Calculations on Co6TaTi in Fm-3m with vdW-DF2 yield a calculated E_gap of 0.00 eV. With LDA, we obtain for Rb2TeCl4I2 in I4/m (in the Cs2TeCl4I2 lattice) a calculated smallest direct gap of 2.020 eV. With PBEsol, we obtain for Au2NaK3As2 in Pm a V/N of 27.3 Å³/atom. Calculations on InHgAgTe3 in Cm with r²SCAN yield a V/N of 34.6 Å³/atom. With HISS, we obtain for PtCoTi2Si2 in R3m a V/N of 15.4 Å³/atom. Calculations on VBaI4 in P2/m with vdW-DF-cx yield an electron effective mass m* of 1.07 m₀. With r²SCAN, we obtain for AgAu5Sb in P4/mmm a density of states within about 0.2 eV of the Fermi energy of 0.392 states/eV per atom. Calculations on Cu2NiSc2 in I4/mmm with RPA@r²SCAN yield a formation energy from the elements of -0.35 eV atom⁻¹. Calculations on ZnMgSrSi2 in P4_2/mmc with r²SCAN yield a density of states within about 0.4 eV of the Fermi energy of 0.265 states/eV per atom and a ΔE vs. I-4m2 order of 11.30 meV per atom. With rVV10, we obtain for fcc Ar in Fm-3m (+1.6% isotropic strain within the (111) plane) a strain-induced change in total energy of 0.414 meV per atom and an average in-plane stress (σxx + σyy)/2 (tensile > 0) of 0.154 GPa. Calculations on VW2Se6 in C2/m with rev-vdW-DF2 yield a density of 7.827 g cm⁻³, an average nearest-neighbor distance of 2.511 Å, a lattice parameter along the a axis of 16.31 Å, a lattice constant b of 3.306 Å, a c lattice constant of 7.552 Å and a conventional unit cell angle β of 111.6 °. Calculations on CsFeF6 in R-3m with PBE0 yield a max. atomic spin moment ms of 2.509 μ_B. Calculations on TaHfS3Se in Cm with r²SCAN+D3(BJ) yield a ⟨d⟩ from the Ta site to its 6 NNs of 2.499 Å. Calculations on Na3Sr3Sb2Bi in P-62m with optB88-vdW yield a formation energy from the elements of -0.95 eV atom⁻¹. Calculations on Fe3Cr in R-3m with MACE-MPA-0 (machine-learned potential) yield a minimum optical phonon frequency ω_min at the Γ point (imaginary modes negative) of 142.6 cm^-1. Calculations on VMgBr6 in R-3 (-1.5% isotropic strain within the (0001) plane) with PBEsol yield a V/N of 24.8 Å³/atom.